* Cu1 Na1 O2 [C2/m], face: (0 0 1): r²SCAN weighted surface energy of the Wulff shape 0.59 J m-2, largest {hkl} Wulff area fraction 50 %, flatness of the equilibrium crystal habit 2.45, equilibrium crystal shape (ECS) elongation 1.21, sphericity of the Wulff shape 0.76, E_f of a 5 nm nanoparticle -1.091 eV per atom